crystal	case	method	remark	result
unsupported 5-cation-layer HfO₂ (111) slab cleaved from the monoclinic P21/c phase	under +3% biaxial strain, clean surfaces	r²SCAN+rVV10	not checked against measurements; the k-mesh can miss a band edge	bulk-referenced electron affinity (average of the two surfaces) 2.73 eV
Pca2_1 Hf₀.₅Zr₀.₅O₂ (110) slab in vacuum (8 cation layers)	polar axis c, Hf and Zr in alternate planes, with 1 × (3 O replaced by 2 N) on each face per 37 Å² cell	HSE06 on r²SCAN+rVV10 geometries	not checked against measurements; the k-mesh can miss a band edge	EA (bulk band edge, higher-vacuum-level surface) 0.93 eV; bulk-referenced electron affinity (lower-vacuum-level side) 0.56 eV
a free-standing (110) film of 3 cation layers cut from cubic (Fm-3m) ZrO2	bare, held to its symmetry	HSE06 on r²SCAN+rVV10 geometries	not checked against measurements; keeps its phase only while its symmetry is held; the k-mesh can miss a band edge	bulk-referenced electron affinity (average of the two surfaces) 1.28 eV
isolated TiO₂(112) slab of 6 cation layers cleaved from bulk anatase (I41/amd)	1 O adsorbed as peroxide per 29 Å² cell on each surface	one-shot HSE06 on r²SCAN+rVV10 orbitals and geometries	not checked against measurements; one-shot gaps come out too wide in this compound; the k-mesh can miss a band edge	mean electron affinity of the two faces 4.67 eV; calculated VBM–CBM gap (counting any surface states) 4.16 eV
β-Ga₂O₃(100) slab in vacuum (4 cation layers, bulk space group C2/m)	Miller indices referred to a 12.2 × 3.0 × 5.8 Å cell, clean surface	one-shot HSE06 on r²SCAN+rVV10 orbitals and geometries	not checked against measurements; the k-mesh can miss a band edge	bulk-referenced electron affinity (average of the two surfaces) 4.08 eV
a free-standing (100) film of 6 cation layers cut from cubic (fluorite, Fm-3m) CeO2	with 1 H2O taken up on each face per 29 Å² cell	one-shot HSE06 on r²SCAN+rVV10 orbitals and geometries	not checked against measurements; sensitive to the arrangement of H; one-shot gaps come out too wide in this compound; the k-mesh can miss a band edge	mean electron affinity of the two faces 2.75 eV; calculated VBM–CBM gap (counting any surface states) 4.40 eV
6-cation-layer free-standing (001) slab of C2/m θ-Al₂O₃	orientation referred to a 11.8 Å × 2.9 Å × 5.6 Å cell, 2×1 periodic cell, after adsorption of 2 HF per 34 Å² on each face	one-shot HSE06 on r²SCAN+rVV10 orbitals and geometries	not checked against measurements; sensitive to the arrangement of H; the k-mesh can miss a band edge	bulk-referenced electron affinity (average of the two surfaces) 2.50 eV
cubic ZnO (110) slab model (rock salt, Fm-3m, 10 cation layers, no substrate)	adsorbate-free	r²SCAN+rVV10	not checked against measurements; the k-mesh can miss a band edge	bulk-referenced electron affinity (average of the two surfaces) 4.05 eV